Calculated properties

Formula & Case & Functional & Remark & E$_{des}$ of the etch product [eV] \\
\hline
F-terminated α-Al$_2$O$_3$(0001) (10.2 F/nm²) & reaction Al(acac)* + 2 F* → Al vacancy + AlF2(acac)(g) at a top Al atom (originally bonded to 3 F and 3 O), with surface reconstruction, 1.37 nm² surface cell & ωB97M-V//r2SCAN+rVV10 & not checked against measurements; the starting site has a lower form; the surface has many rebuilt forms, and lower ones may exist & 5.14 \\
chlorinated (-111)-oriented slab of monoclinic HfO$_2$ with 9.2 × 10¹⁴ chlorine atoms per cm² & reaction HfH2* + 2 Cl* → Hf vacancy + HfH2Cl2(g) at a top Hf atom (originally bonded to 4 O and 3 Cl), surface unit cell of 1.31 nm² & HSE06-D3(BJ)//r2SCAN+rVV10 & not checked against measurements; includes the strain of a crowded layer; may include a rearrangement of the surface & 3.89 \\
α-AlF3(01-12) with one added AlF3 unit & reaction Al(PMe3)* + 3 F* → AlF3(PMe3)(g) at the added Al atom (originally bonded to 5 F), 1.92 nm² cell & rev-vdW-DF2//r2SCAN+rVV10 & not checked against measurements; a state may be metastable & 2.26 \\